| Compound | Symmetry | Functional | Result |
|---|---|---|---|
| CrBiO4F | C2/m, monoclinic | r²SCAN | wavenumber of the most intense Raman band 885 cm-1; area % of the strongest Raman peak 19; scattering efficiency of the most intense Raman band 870 ×10⁻⁹ per cm per sr; total Raman scattering efficiency 4500 ×10⁻⁹ per cm per sr; ⟨ε∞⟩ 4.28 |
| Sr3GeSe4 | Pmm2, orthorhombic | r²SCAN+rVV10 and r²SCAN | wavenumber of the most intense Raman band 59 cm-1; area % of the strongest Raman peak 38; scattering efficiency of the most intense Raman band 8100 ×10⁻⁹ per cm per sr; total Raman scattering efficiency 21000 ×10⁻⁹ per cm per sr; ⟨ε∞⟩ 6.66 |
| Cu2BaO2 | I4_1/amd, tetragonal | r²SCAN | wavenumber of the most intense Raman band 548 cm-1; area % of the strongest Raman peak 46; scattering efficiency of the most intense Raman band 68 ×10⁻⁹ per cm per sr; total Raman scattering efficiency 150 ×10⁻⁹ per cm per sr; ⟨ε∞⟩ 5.54 |
| full-Heusler PbPd2Y | - | r²SCAN | wavenumber of the most intense Raman band 54 cm-1 |
| AlAgSe2 | P-4m2, tetragonal | r²SCAN+rVV10 and r²SCAN | wavenumber of the most intense Raman band 198 cm-1; area % of the strongest Raman peak 68; scattering efficiency of the most intense Raman band 1200 ×10⁻⁹ per cm per sr; total Raman scattering efficiency 1700 ×10⁻⁹ per cm per sr; ⟨ε∞⟩ 6.13 |
| Mo2La2O9 | P1, triclinic | r²SCAN | wavenumber of the most intense Raman band 850 cm-1; area % of the strongest Raman peak 6; scattering efficiency of the most intense Raman band 130 ×10⁻⁹ per cm per sr; total Raman scattering efficiency 2100 ×10⁻⁹ per cm per sr; ⟨ε∞⟩ 4.37 |
| BaSrAuSb | F-43m | r²SCAN+rVV10 and r²SCAN | wavenumber of the most intense Raman band 104 cm-1; area % of the strongest Raman peak 68; scattering efficiency of the most intense Raman band 4300 ×10⁻⁹ per cm per sr; total Raman scattering efficiency 6400 ×10⁻⁹ per cm per sr; ⟨ε∞⟩ 16.50 |
| GaAgSiS4 | I-4, tetragonal | r²SCAN | wavenumber of the most intense Raman band 292 cm-1; area % of the strongest Raman peak 53; scattering efficiency of the most intense Raman band 1300 ×10⁻⁹ per cm per sr; total Raman scattering efficiency 2400 ×10⁻⁹ per cm per sr; ⟨ε∞⟩ 5.46 |
| ZnK2P4O12 | Cc, monoclinic | r²SCAN | wavenumber of the most intense Raman band 1157 cm-1; area % of the strongest Raman peak 24; scattering efficiency of the most intense Raman band 38 ×10⁻⁹ per cm per sr; total Raman scattering efficiency 160 ×10⁻⁹ per cm per sr; ⟨ε∞⟩ 2.44 |
| fergusonite NbLuO4 | C2/c, monoclinic | r²SCAN | wavenumber of the most intense Raman band 812 cm-1; area % of the strongest Raman peak 34; scattering efficiency of the most intense Raman band 490 ×10⁻⁹ per cm per sr; total Raman scattering efficiency 1400 ×10⁻⁹ per cm per sr; ⟨ε∞⟩ 4.62 |
| Bi2ZnK4 | C222_1, orthorhombic | r²SCAN+rVV10 and r²SCAN | wavenumber of the most intense Raman band 78 cm-1; area % of the strongest Raman peak 49; scattering efficiency of the most intense Raman band 4300 ×10⁻⁹ per cm per sr; total Raman scattering efficiency 8700 ×10⁻⁹ per cm per sr; ⟨ε∞⟩ 6.43 |
| NiNaIO6 | P312, trigonal | r²SCAN | wavenumber of the most intense Raman band 603 cm-1; area % of the strongest Raman peak 39; scattering efficiency of the most intense Raman band 1900 ×10⁻⁹ per cm per sr; total Raman scattering efficiency 4700 ×10⁻⁹ per cm per sr; ⟨ε∞⟩ 4.84 |
| In2Te5 | I4/m, tetragonal | r²SCAN+rVV10 and r²SCAN | wavenumber of the most intense Raman band 97 cm-1; area % of the strongest Raman peak 49; scattering efficiency of the most intense Raman band 42000 ×10⁻⁹ per cm per sr; total Raman scattering efficiency 85000 ×10⁻⁹ per cm per sr; ⟨ε∞⟩ 12.40 |
| AgAsO2 | C2, monoclinic | r²SCAN | wavenumber of the most intense Raman band 775 cm-1; area % of the strongest Raman peak 27; scattering efficiency of the most intense Raman band 340 ×10⁻⁹ per cm per sr; total Raman scattering efficiency 1300 ×10⁻⁹ per cm per sr; ⟨ε∞⟩ 4.05 |
| double perovskite InBa2SbO6 | - | r²SCAN | wavenumber of the most intense Raman band 750 cm-1; area % of the strongest Raman peak 77; scattering efficiency of the most intense Raman band 160 ×10⁻⁹ per cm per sr; total Raman scattering efficiency 200 ×10⁻⁹ per cm per sr; ⟨ε∞⟩ 4.27 |
| ZnY2BaO5 | Pnma, orthorhombic | r²SCAN | wavenumber of the most intense Raman band 412 cm-1; area % of the strongest Raman peak 9; scattering efficiency of the most intense Raman band 15 ×10⁻⁹ per cm per sr; total Raman scattering efficiency 160 ×10⁻⁹ per cm per sr; ⟨ε∞⟩ 4.20 |